Computed values

Formula  Space group  Case  Method  Remark  Result
C  Fd-3m  Ga on C's site, charge +1, spin 1, about C3v symmetry, nucleus: C with 4 C at 1.51 to 1.56 Å, 1.51 Å from the atom with the most spin, mean of 6 alike  r2SCAN on HSE06 geometries  probably depends on the cell's size; in a test radical the isotropic part was over 25% off the all-electron value  isotropic ¹³C hyperfine coupling a -2.10 MHz; axial ¹³C hyperfine coupling b (A∥ = a + 2b) 1.60 MHz
aluminum substituting for gallium near the interface of amorphous Al₂O₃ on amorphous InGa₃Zn₂O₈  -  at a depth of 1.1 Å in amorphous InGa₃Zn₂O₈ from interface 1, 4-fold coordinated by O  HSE06  one site in one model; shallow levels aren't counted; includes a wider rearrangement of the stack  stable charge across the gap of amorphous InGa3Zn2O8 0.00 e
monoclinic hafnium oxide  P2₁/c  titanium–zirconium defect pair (TiHf–ZrHf), charge -2, spin 1, about C1 symmetry, nucleus: Hf with 7 O at 2.05 to 2.25 Å, 4.02 Å from the atom with the most spin  r2SCAN on HSE06 geometries  -  net spin on the atom (in its Voronoi cell) 0.006 electrons
gaseous C2F3Br  -  name: bromotrifluoroethylene  binary-encounter-Bethe (BEB) theory on G0W0 levels//ωB97X-D3(BJ)  not checked against measurements  total electron-impact ionization cross section at 10 eV 0.00230 Å²; total electron-impact ionization cross section at 12 eV 0.226 Å²; total electron-impact ionization cross section at 15 eV 1.04 Å²; total electron-impact ionization cross section at 20 eV 2.72 Å²; total electron-impact ionization cross section at 30 eV 5.88 Å²; total electron-impact ionization cross section at 50 eV 9.03 Å²